Calculated properties

magnesium monoxide (MgO), interstitial hydrogen (H(i)) diffusion, rock-salt, singly negative / CCSD(T) embedded in RPA+ (remark: this method missed its lab check) / migration barrier (in all three dimensions) 0.88 eV
AlN, Sn migration by the interstitial mechanism, wurtzite, charge +4 / CCSD(T) embedded in RPA+ (remark: r2SCAN's barrier changed by -0.40 eV from the smaller supercell to the larger, so it may not be converged in the cell's size; In r2SCAN a form with the displaced host atom further from the guest, or the host further rearranged, lies up to 0.5 eV below the lowest compact form; this method missed its lab check) / migration barrier (within the (0 0 1) plane) 2.79 eV
boron monoarsenide (BAs), interstitial manganese (Mn(i)) diffusion, zinc-blende, net charge 0, unpaired electrons: 3 / r²SCAN (remark: this method missed its lab check) / migration barrier (in all three dimensions) 1.84 eV
Ba12RhPd5 in C2/m, barium vacancy (Vac(Ba)) diffusion, path: the easiest / r2SCAN+rVV10 on a learned potential's paths / migration barrier 0.64 eV
AlAs, Mo migration by the interstitial mechanism, zinc-blende, charge 0 / HSE (remark: At the highest saddle the closed shell isn't the lowest electronic state; If the spin changes on the way, to 4 unpaired electrons, the barrier in r2SCAN could be as low as 2.25 eV; If the spin changes on the way, to 4 unpaired electrons, the barrier in HSE06 could be as low as 2.22 eV; If the spin changes on the way, to 2 unpaired electrons, the barrier in r2SCAN in the smaller cell could be as low as 2.72 eV) / migration barrier (in all three dimensions) 3.24 eV
SiC, Sn migration by the interstitial mechanism, 3C, charge +2 / RPA+ on r2SCAN's orbitals (remark: The final single points moved r2SCAN's barrier by +0.29 eV, so it depends on the k-points, or on which electronic state a run finds; In r2SCAN another form that isn't compact lies up to 0.3 eV below the one that the barrier counts from; At the lowest form or the saddle a carrier is only weakly bound, and spreads over much of the supercell; At the highest saddle the closed shell isn't the lowest electronic state; r2SCAN's gap at that k-point is only 0.30 eV in one structure, and the RPA is unsure at small gaps; this method missed its lab check) / migration barrier (in all three dimensions) 3.85 eV
Si3N4, Fe migration by the interstitial mechanism, β-phase, charge +1, unpaired electrons: 3 / HSE (remark: this method missed its lab check) / migration barrier (along [0 0 1]) 0.55 eV
zirconium(IV) oxide (ZrO2) in P21/c, interstitial arsenic (As(i)) diffusion, monoclinic, net charge +5 / HSE / migration barrier (along [1 0 1]) 2.44 eV
aluminum(III) oxide (Al2O3), interstitial gold (Au(i)) diffusion, corundum, singly positive / r²SCAN (remark: this method missed its lab check) / migration barrier (in all three dimensions) 1.22 eV
strontium titanium trioxide (SrTiO3), interstitial ruthenium (Ru(i)) diffusion, tetragonal, net charge +4, unpaired electrons: 2 / HSE (remark: The search reached its limit of time before it had tried every likely hop, so a lower path is likelier than usual; The test that the top is a first-order saddle didn't settle; this method missed its lab check) / migration barrier (in all three dimensions) 0.64 eV
beryllium monoxide (BeO) in P63mc, interstitial argon (Ar(i)) diffusion, wurtzite, net charge 0 / HSE / migration barrier (in all three dimensions) 1.26 eV
zinc monosulfide (ZnS), interstitial gold (Au(i)) diffusion, zinc-blende, singly positive / RPA+ on r2SCAN's orbitals (remark: this method missed its lab check) / migration barrier (in all three dimensions) 0.63 eV